Computed values

HISS gives an O vacancy near the interface of Al2O3 on Si(001) (1.0 Å into the amorphous Al2O3 from interface 2, the lower (001) face of Si against Al2O3, at a site bonded to 2 Al + 1 Si) (remark: one site in one model; a nearby site is lower; a lower state of another sort isn't counted; a lower structure may be missing; the same calculation in HSE06 missed its lab check) an effective correlation energy U (charge +1) of -0.68 eV.

r2SCAN predicts that As on O's site in monoclinic ZrO2 (space group P21/c) (on the O site with 3 Zr neighbours at a mean 2.09 Å, net spin 1 μB at charge +6 and 0 μB at charge +5, in a metastable form at charge +6) (remark: it has rearranged away from the named sites; one charge is never the lowest (negative U); an unsure charge correction; one charge would lose its carrier to a band; the host also self-traps holes; such barriers missed their lab check, and real ones can be far lower) has a classical capture barrier from the configuration-coordinate curves (hole capture at charge +5) of 0.69 eV.

r2SCAN+rVV10 predicts that the band of the torsion of OH bonded to Si (mixed with the bend of SeH bonded to Hf; one mode per cell) at the reacting site after the step O-HfCl3* + H2Se → O-HfCl2(SeH)* + HCl (earlier: HfCl4 binds at O-H and loses Cl as HCl) on α-cristobalite SiO₂(101) surface with 4.9 single silanol groups per nm² (simulation cell of 1.6 nm²) (remark: not checked against measurements; the product may have lower forms; less sure, as it couples to atoms that were held) has an infrared intensity (per cell, field normal to the surface) of 0.0 km/mol.

rev-vdW-DF2 predicts that the reaction NiCp(NO)(g) + 2 SiH4(g) → NiSi2(s) + 1/2 CpH(g) + 5/4 C2H4(g) + NH3(g) + H2O(g) (remark: this method missed its lab check, putting depositions too far uphill) has an electronic reaction energy of -4.68 eV, a reaction free energy with each gas at 1 bar (200 °C) of -4.69 eV, a reaction free energy with each gas at 1 bar (300 °C) of -4.81 eV and a reaction free energy with each gas at 1 bar (400 °C) of -4.92 eV.

LAK ΔSCF on r2SCAN geometries gives a Ga atom (neighbours O at 1.81, 1.83 and 1.83 Å; H at 1.62 Å; nearest metal Ga at 2.93 Å; 1.62 Å from the defect) at an O vacancy holding one H (charge +1; as H on metal; the missing O was bonded to 3 Ga; nearest metals Ga at 1.6 Å, Ga at 1.9 Å, Ga at 2.3 Å, Ga at 3.2 Å and Ga at 3.6 Å) in amorphous Ga-Zn oxide (Ga:Zn = 5:1) (remark: not checked against measurements; a learned potential made the glass; includes a lasting rearrangement of the glass; without the cell's charged background, about 0.2 eV higher per unit of positive charge) a core-level Ga 2p binding-energy shift (relative to its element's mean in the defect-free film) of 0.05 eV.

harmonic transition-state theory on r2SCAN+rVV10//rev-vdW-DF2 predicts that the ligand-loss step in which adsorbed Al(CH₃CH(CH₂)CH₃)(Cp) sheds its Cp ring, which stays adsorbed, leaving Al(CH₃CH(CH₂)CH₃)*, on the NiAl(100) surface terminated by Al (remark: the same calculation in rev-vdW-DF2 missed its lab check on barriers; an adsorbate's ring lies on the surface, and has nearly left its metal; no saddle, as the path falls straight to the products) has a log10 of the forward rate constant in s⁻¹ (200 °C) of 12.2, a log10 of the forward rate constant in s⁻¹ (300 °C) of 12.5 and a log10 of the forward rate constant in s⁻¹ (400 °C) of 12.7.

HSE06 predicts that the complex formed by a missing O atom and a Sr-for-Hf substitution in ordered Hf₀.₅Zr₀.₅O₂ (space group Pc, No. 7) (ordered phase of the alloy, minimum-energy defect configuration at each q) (remark: the supercell may bias an open shell's anisotropy; not checked against measurements) has a change in formation energy at a hydrostatic volume change of -1.5% (charge -1, Fermi level at the valence band top) of 194 meV, a change in formation energy at a hydrostatic volume change of +1.5% (charge -1, Fermi level at the valence band top) of -193 meV, a change in formation energy at -2% biaxial strain in the (001) plane (charge -1, Fermi level at the valence band top) of 246 meV, a change in formation energy at +2% biaxial strain in the (001) plane (charge -1, Fermi level at the valence band top) of -289 meV, a change in formation energy at -1% strain under uniaxial stress along [100] (charge -1, Fermi level at the valence band top) of 29 meV and a change in formation energy at +1% strain under uniaxial stress along [100] (charge -1, Fermi level at the valence band top) of -34 meV.

rev-vdW-DF2 predicts that a bilayer of GaSe-type Ga2SSe (Se-Ga-Ga-S from the bottom) on PtSe2 sliding from AbC AbbA to AbC BccB stacking (sites lettered from the bottom, anions in capitals, strained to a common lattice) (remark: not checked against measurements) has a lattice constant of 3.702 Å, a change in the electrostatic potential step (vacuum above minus below) of -87.8 mV and a switchable 2D polarization (half the magnitude of the change in the vertical dipole per area) of 0.389 pC/m.

RPBE//rev-vdW-DF2 gives Al(N(CH3)2)2(acac) adsorbed on Al/Cu-terminated η2-CuAl(001) (axes b < c < a) (acac: acetylacetonate) (remark: the same calculation in rev-vdW-DF2 missed its lab check) an adsorption energy (negative if bound) of -0.71 eV and a formation energy (against Al(s), CH4(g), H2O(g), NH3(g) and H2(g)) of 8.15 eV.

r2SCAN+rVV10 predicts that an O atom (bonded to H, and to 3 W of the surface) of intact adsorbed OH on bare W(110) (coverage 0.88 per nm²) has a bond length O-H of 0.96 Å, a shortest bond length O-W (to the surface) of 2.13 Å, a longest bond length O-W (to the surface) of 2.23 Å and a height above the adsorbate-free surface's top heavy atom of 1.4 Å.

RPBE//rev-vdW-DF2 predicts that the reaction ZrCp2Cl2* + AlH2* → ZrCp2Cl* + AlH2Cl* on Al-terminated D023-ZrAl3(110) (remark: the path may rise further; only an estimate, as no saddle converged) has an activation barrier from the separately adsorbed reactants of 0.26 eV.

PBEsol ΔSCF on HSE06 geometries predicts that an O atom (bonded to 1 Zn at 1.95 Å and 2 In at 2.07 Å; 5.7 Å from the defect's centre; 6.8 Å into the amorphous In3GaZn2O8 from the interface) at an O vacancy (charge 0; 6.8 Å into the amorphous In3GaZn2O8 from the interface) in a stack of amorphous Al₂O₃ film on amorphous In₃GaZn₂O₈ (remark: atoms' shifts narrowly missed their lab check; one small model of the interface; includes a wider rearrangement of the stack; atoms move off their sites) has a core-level O 1s binding-energy shift (relative to the same atom without the defect) of -0.19 eV, an initial-state part of the O 1s shift (relative to the same atom without the defect) of -0.03 eV and a final-state (screening) part of the O 1s shift (relative to the same atom without the defect) of -0.16 eV.

HSE06-D3(BJ)//r2SCAN+rVV10 with a CCSD(T) cluster correction predicts that the etch step (*Si)2(*SiH)Si• + BCl3(g) → (*Si)2(*SiH)SiCl + BCl2(g) (the dangling bond taking Cl from BCl3) on Si(100)-(2×1), with one H on each dimer atom (1.18 nm² cell) (remark: this method missed its lab check on barriers; semilocal DFT tends to lower or remove radicals' barriers) has an activation barrier (from the adsorbed state) of 1.17 eV, a transition-state energy (relative to the separated reactants) of 0.75 eV, a reverse barrier (from the adsorbed products) of 0.13 eV and an overall barrier (largest rise from any state to a later one, desorption included) of 1.26 eV.

RPBE//r2SCAN+rVV10 gives the reaction CH3* + H* → CH4(g) (recombinative desorption) at facing atoms of two dimer rows (Si-CH3 and Ge-H) on otherwise H-covered Si(001)-2×1 (2.36 nm² cell) (remark: r2SCAN+rVV10 missed its lab check on barriers) an activation barrier of 2.62 eV and a reverse barrier (from the adsorbed products) of 1.11 eV.

rev-vdW-DF2 on r2SCAN+rVV10 geometries predicts that one CO₂ molecule on free-standing monolayer 1H-MoS₂ with a hole of one ring (three Mo and three S columns) (remark: r2SCAN+rVV10 missed its lab check on the few such cases measured; the empty sheet may be in a higher spin state; one such state, which may not be the lowest) has an energy relative to the free gas (chemisorbed) of -2.81 eV.

ωB97M-V//ωB97X-D3(BJ) gives the gas-phase dissociative electron attachment e⁻ + Sc(NH2)(NEtMe)2 → Sc(NH2)(NEtMe)⁻ + NEtMe (remark: not checked against measurements) a thermochemical threshold energy at 0 K of 3.13 eV.

harmonic transition-state theory on r2SCAN+rVV10//rev-vdW-DF2 gives H loss from SiH₃N(CH₃)₂* to form SiH₂N(CH₃)₂* and H* on the Si-terminated (111) facet of C54-type TiSi₂ already bearing 5.9 I adatoms per nm² (A = 1.36 nm²) (remark: the same calculation in rev-vdW-DF2 missed its lab check on clean surfaces' barriers; the layer has a lower arrangement that the search missed; the saddle has no imaginary mode on a rigid slab; the surface itself rearranges; any barrier to entering the layer is left out; may be too fast, as any rise to the separated fragments isn't counted) a log10 of the reaction probability per collision from the gas (300 °C, if the layer doesn't block it) of -9.8.

DD-r2SCAN predicts that the complex formed by a Si-on-C antisite and an Al-for-Si substitution in 4H-SiC (lowest-energy structure taken separately for each charge) (remark: the pair may not be bound; not checked against measurements) has a transition level above valence band (0/-1) of 1.63 eV, a pressure coefficient of the transition level's height above the valence band (0/-1) of 11 meV/GPa and a pressure coefficient of the transition level's depth below the conduction band (0/-1) of -8 meV/GPa.

HSE06 on r2SCAN geometries gives an O atom (bonded to 3 Ga; 2.78 Å from the defect) at an O vacancy (charge +2; the missing O was bonded to 3 Ga; nearest metals Ga at 2.2 Å, Ga at 2.2 Å, Ga at 2.8 Å, Ga at 2.9 Å and Ga at 3.5 Å) in indium gallium oxide (amorphous, 1 In per 1 Ga) (remark: such values missed their lab check; a learned potential made the glass) a quadrupole coupling C_Q of ¹⁷O of 5.62 MHz.

G0W0@ωB97X-D3(BJ)//ωB97X-D3(BJ) predicts that gaseous CuCl(py) (name: chloro(pyridine)copper) (remark: not checked against measurements) has a binding energy of occupied level 7 (counted from the highest, with levels of like energy grouped) of 10.9 eV, a binding energy of occupied level 8 (counted from the highest, with levels of like energy grouped) of 11.9 eV, a binding energy of occupied level 9 (counted from the highest, with levels of like energy grouped) of 13.0 eV, a binding energy of occupied level 10 (counted from the highest, with levels of like energy grouped) of 14.3 eV, a binding energy of occupied level 11 (counted from the highest, with levels of like energy grouped) of 15.1 eV and a binding energy of occupied level 12 (counted from the highest, with levels of like energy grouped) of 15.7 eV.

HSE06 gives Ge on Al's site next to N on O's site in α-Al2O3 (space group R-3c) (charge +1, spin 1/2, about C1 symmetry, nucleus: O with 3 Al at 1.89 to 2.01 Å and 1 Ge at 1.96 Å, 2.69 Å from the atom with the most spin) a principal ¹⁷O hyperfine value (smallest in size) of 0.87 MHz, a principal ¹⁷O hyperfine value (middle in size) of 1.04 MHz, a principal ¹⁷O hyperfine value (largest in size) of -10.0 MHz and a core-polarization part of the isotropic ¹⁷O hyperfine coupling of 2.64 MHz.

r2SCAN gives an O atom (bonded to 3 Ga; 2.78 Å from the defect) at an O vacancy (charge 0; the missing O was bonded to 3 Ga; nearest metals Ga at 1.4 Å, Ga at 1.8 Å, Ga at 2.2 Å, Ga at 2.8 Å and Ga at 3.0 Å) in glassy Ga₂O₃ (remark: not checked against measurements; a learned potential made the glass; with the core hole its sign may differ) an initial-state O 1s binding-energy shift (relative to its element's mean in the defect-free film) of 0.46 eV and an initial-state O 1s binding-energy shift (relative to the same atom without the defect) of -0.14 eV.

DD-r2SCAN gives a C-for-O substitution in polar orthorhombic HfO₂ (space group Pca2₁, No. 29) (oxygen site having 4 hafnium neighbours, mean distance 2.18 Å, excess of spin-up over spin-down worth 1 μB at charge +5 and 0 μB at charge +4) (remark: it has rearranged away from the named sites; one charge is never the lowest (negative U); an unsure charge correction; a lower structure may be missing; such values missed their lab check) a vertical emission energy if radiative (electron capture at charge +5) of 3.14 eV, a vertical photoionization energy (electron release from charge +4) of 6.50 eV, a vertical emission energy if radiative (hole capture at charge +4) of 0.37 eV and a vertical photoionization energy (hole release from charge +5) of 3.73 eV.

RPBE on rescaled r2SCAN geometries gives the Ti_Mo–S_Mo defect pair in Mo (space group Im-3m, No. 229) (108-site supercell, pair separation 4.30 Å, lattice-site separation 4.46 Å, 2 common host neighbors) (remark: the same calculation in r2SCAN missed its lab check on indium's pairs in Cu and Ag) a binding energy (positive if they attract) of -0.014 eV.

r2SCAN predicts that an O atom (bonded to 2 In and 1 Ga; 3.70 Å from the defect) at interstitial H (charge +1; as a hydroxyl; nearest metals Ga at 2.4 Å, Ga at 2.5 Å, Ga at 2.9 Å, In at 3.0 Å and Ga at 3.1 Å) in amorphous In-Ga oxide (In:Ga = 1:5) (remark: such values missed their lab check; a learned potential made the glass; includes a lasting rearrangement of the glass) has a quadrupole coupling C_Q of ¹⁷O of 5.00 MHz and a field-gradient asymmetry η of 0.73.

optB88-vdW//rev-vdW-DF2 predicts that the surface reaction N2H4(ads) → 2 NH2(ads) on Ir(211) with 1.6 preadsorbed acetylacetonate ligands per nm² (1.82 nm² cell, acac: acetylacetonate) (remark: the same calculation in rev-vdW-DF2 missed its lab check on clean surfaces' barriers; the layer has a lower arrangement that the search missed; the layer rearranges into a higher form than its reference, and a lower one may exist; the search may have missed a lower arrangement of the layer) has a reverse activation barrier from the separately adsorbed products of 2.31 eV.

PBEsol gives an isolated Ta adatom at the A step of stepped Hf(0001) (square microfacet) (remark: functionals disagree on its spin) a distance to the nearest Hf atom (at the step's foot) of 2.75 Å and a magnitude of its Hirshfeld spin moment (at the step's foot) of 0.00 μB.

BEEF-vdW on rescaled rev-vdW-DF2 geometries predicts that outdiffusion of atomic nitrogen at the silicon/titanium-terminated Ti₅Si₃(0001) surface (adsorbate density 4.2 N nm⁻² (2/cell), subsurface-to-surface path of the weakest-bound atom between its lowest-energy sites, initial depth up to 2.15 Å, remaining adsorbates on the surface) (remark: not checked against measurements; a whole plane shifted sideways, so it may depend on the slab's size; a lower route may have been missed) has an overall barrier (without zero-point energy) of 3.15 eV.

PBEsol ΔSCF on HSE06 geometries gives an O atom (bonded to 2 Al at 1.71 to 2.11 Å and 1 Ga at 1.85 Å; 1.5 Å from the defect's centre; 0.9 Å into the amorphous Al2O3 from the interface) at an O vacancy (charge +2; at the interface) in a stack of Al₂O₃/In₀.₅Ga₀.₅As(001) with the substrate ending in a cation plane (remark: atoms' shifts narrowly missed their lab check; one small model of the interface; the alloy is an ordered stand-in) a core-level O 1s binding-energy shift (relative to the same atom without the defect) of 0.57 eV, an initial-state part of the O 1s shift (relative to the same atom without the defect) of 1.24 eV and a final-state (screening) part of the O 1s shift (relative to the same atom without the defect) of -0.67 eV.

LAK on r2SCAN geometries gives an H atom (of a hydroxyl; nearest O at 0.996 and 1.68 Å; its O has Ga at 1.93 Å (which has 4 O), In at 2.15 Å (5 O), In at 2.52 Å (6 O)) at an O vacancy holding two H (charge +2; as one H on metal and a hydroxyl; the missing O was bonded to 3 In and 1 Ga; nearest metals In at 2.1 Å, In at 2.2 Å, Ga at 2.4 Å, In at 2.4 Å and Ga at 3.7 Å) in amorphous InGaZnO_x (In/Ga/Zn molar ratio 3/2/1) (remark: such values missed their lab check, which had only other elements; a learned potential made the glass) a quadrupole coupling C_Q of ²H of 0.197 MHz and a field-gradient asymmetry η of 0.05.

optB88-vdW//rev-vdW-DF2 predicts that the reaction Si(CH₃)₂(N(C(CH₃)(NCH₃))(CH₃))* → Si(CH₃)(N(C(CH₃)(NCH₃))(CH₃))* + CH₃* on Co(0001) (remark: not checked against measurements) has a reaction energy (each species adsorbed separately) of 0.11 eV.

PBEsol predicts that Cu_4/Ge(100)-p(2×2), clean, asymmetric dimers (most stable cluster geometry obtained, surface reaction not included) (remark: the same calculation in r2SCAN+rVV10 missed its lab check; may include a change of the surface itself; an atom lies within the surface; includes a change of depth between the clusters) has an energy to split into adsorbed clusters of 2 and 2 atoms of -0.78 eV.